{"compound": "AlGaO₃", "space_group": "Pmn2₁", "method": "DFT (r2SCAN)", "electron band mass [m_0]": 0.41}
{"compound": "TiAl₂SrO₆", "space_group": "R32", "system": "at 5 GPa", "method": "PW91", "remark": "doubtful", "electron band mass [m_0]": 1.67}